Relaxed structures from a DFT study of the reaction C8H17S* + H* → OctSH at a full inhibitor layer of 1-octanethiol (bound by OctSH + OH* → C8H17S* + H2O; 4.2 per nm²) on amorphous HfO2 with 6.7 OH per nm²

They can include metastable forms and reference structures, such as a clean host or a free molecule. Learned potentials proposed many of the starting structures, and made any amorphous part.

A slab (C32H76Hf28O58S4), relaxed in r2SCAN+rVV10 with the first 49 atoms held:
198
Lattice="11.0452 0 0 -0.3012 10.8186 0 0 0 37.5" pbc="T T F"
H 3.936 6.808 6
O 4.147 7.473 6.655
H 0.503 1.544 7.021
H 2.618 3.776 7.005
O 1.034 0.885 7.479
O 1.971 3.436 7.627
H 6.892 8.544 7.691
O 1.544 9.102 7.87
O 9.528 8.735 8.066
Hf 3.057 7.979 8.209
H 4.377 10.627 8.22
O 2.018 6.307 8.3
O 4.565 9.685 8.312
O 6.901 8.257 8.61
Hf -0.088 9.996 8.559
O 10.165 4.413 8.75
Hf 2.333 1.742 8.914
O 4.261 1.958 8.916
Hf 1.026 4.792 8.981
H 6.879 6.044 8.958
O 9.872 0.572 9.287
O 6.962 5.309 9.578
O 7.571 2.533 9.751
Hf 8.725 8.243 9.782
O 1.72 0.124 9.932
Hf 5.617 9.168 10.042
O 1.548 3.061 10.13
Hf 8.717 4.309 10.109
O 3.958 7.954 10.117
Hf 5.618 2.347 10.356
O 9.403 6.454 10.39
O 10.53 9.066 10.431
O 5.564 0.263 10.567
Hf 8.797 1.012 10.78
O 7.66 9.826 10.836
O 0.983 5.385 10.872
O 5.046 4.194 10.951
O 6.887 7.56 10.973
O 9.74 2.813 11.216
Hf 6.206 5.764 11.69
O 1.466 8.172 11.661
Hf 0.733 10.249 11.7
Hf -0.152 6.857 11.828
Hf 0.517 3.438 11.92
O 7.726 4.499 11.956
O 4.279 2.079 12.061
O 6.846 1.814 12.203
Hf 3.387 7.977 12.179
O 5.192 9.052 12.168
O 9.936 0.148 12.276
O 0.957 1.46 12.335
O 4.177 6.123 12.308
O 10.306 5.023 12.605
O 2.806 10.181 12.568
Hf 5.153 0.313 12.652
Hf 7.375 8.695 12.749
Hf 4.028 4.036 12.756
O 9.406 8.069 12.777
O 2.099 3.75 13.154
O 6.743 6.877 13.465
O 6.663 10.45 13.513
Hf 7.436 3.155 13.621
O 5.73 4.208 13.664
O 0.443 9.882 13.717
O 0.417 6.85 13.894
Hf 10.778 1.05 13.988
O 3.017 8.094 14.231
O 8.859 1.732 14.253
O -0.067 3.137 14.274
O 4.408 0.201 14.591
Hf 10.256 5.144 14.589
Hf 10.149 8.576 14.734
Hf 2.24 10.079 14.723
O 8.298 4.707 14.811
O 3.211 5.162 14.844
O 7.965 8.759 14.815
Hf 7.951 0.125 15.137
O 1.602 1.187 15.063
O 6.575 1.873 15.099
Hf 1.846 3.29 15.164
Hf 7.46 6.637 15.371
Hf 1.933 6.822 15.378
O 9.655 10.513 15.394
O 3.907 2.848 15.464
O 9.508 6.817 15.614
O 0.816 5.06 15.801
O 0.947 8.554 15.846
Hf 5.035 1.316 16.169
O 5.985 5.633 16.178
Hf 4.348 4.732 16.441
O 6.388 10.795 16.759
O 3.251 6.489 17.063
S 3.297 10.139 17.132
H 6.342 9.883 17.161
H 7.776 2.644 17.447
H 3.705 7.242 17.467
H 9.353 8.494 17.598
S 2.358 3.396 17.714
S 6.999 7.858 17.662
H 1.107 10.1 18.074
S 5.464 2.974 18.157
C 7.292 2.928 18.385
H 0.294 4.406 18.417
C 8.571 8.488 18.365
C 2.069 10.454 18.454
H 2.315 0.715 18.606
H 7.601 3.947 18.631
H 8.432 9.523 18.697
C 1.312 4.425 18.807
H 1.678 5.453 18.757
H 9.691 1.563 19.086
H 7.255 0.956 19.229
H 9.005 6.563 19.185
H 0.091 7.772 19.37
C 7.601 1.956 19.516
C 8.996 7.604 19.529
H 2.475 8.642 19.518
H 4.577 10.064 19.474
C 2.474 9.72 19.72
C 9.069 1.896 19.929
H 3.527 3.649 20.086
C 10.357 7.943 20.124
H 1.081 2.808 20.175
H 9.418 2.902 20.193
C 1.393 3.856 20.215
H 8.224 7.654 20.307
C 3.831 10.124 20.275
H 7.004 2.243 20.389
H 10.405 9.011 20.376
H 1.696 9.886 20.475
H 4.112 0.356 20.595
C 2.783 3.939 20.834
H 8.683 10.759 20.831
H 0.346 0.675 20.907
H 0.663 4.37 20.851
H 6.37 9.431 20.982
C 9.266 0.96 21.121
H 3.009 4.977 21.108
H 10.444 6.053 21.135
H 1.731 6.959 21.132
H 4.205 8.181 21.1
C 10.643 7.106 21.367
C 4.283 9.228 21.419
C 10.678 0.961 21.692
H 2.664 2.006 21.736
H 5.056 2.765 21.783
H 8.563 1.246 21.914
C 1.012 7.244 21.911
C 5.711 9.504 21.857
H 10.946 1.983 21.984
C 2.943 3.024 22.037
H 1.218 8.298 22.132
H 9.926 7.374 22.153
H 5.795 10.539 22.214
H 3.605 9.334 22.276
H 8.275 8.866 22.499
C 4.358 2.996 22.598
H 6.168 7.521 22.555
H 10.333 9.825 22.607
H 1.642 10.665 22.75
H 2.236 3.304 22.829
C 10.853 0.042 22.896
H 1.086 5.353 22.938
H 3.405 6.323 22.939
C 6.208 8.551 22.935
H 4.634 3.993 22.964
C 1.267 6.412 23.161
H 4.253 0.98 23.335
C 7.625 8.875 23.381
C 1.199 0.108 23.511
H 6.648 1.711 23.458
H 10.108 0.302 23.659
C 4.532 1.973 23.713
C 2.676 6.577 23.718
H 1.419 1.141 23.799
H 5.529 8.58 23.798
H 7.653 9.903 23.759
H 0.535 6.682 23.933
H 2.848 7.633 23.953
H 8.178 6.894 24.069
C 5.946 1.914 24.275
C 8.171 7.925 24.435
H 3.828 2.192 24.527
H 0.845 8.975 24.456
H 6.219 2.898 24.673
H 2.789 4.667 24.74
H 9.194 8.185 24.717
C 1.056 10.015 24.719
C 2.931 5.729 24.956
H 5.539 10.684 24.971
H 2.069 10.058 25.126
H 3.948 5.859 25.33
H 7.559 7.95 25.34
C 6.098 0.855 25.358
H 0.364 10.298 25.516
H 7.119 0.807 25.742
H 2.242 5.996 25.761
H 5.434 1.061 26.201
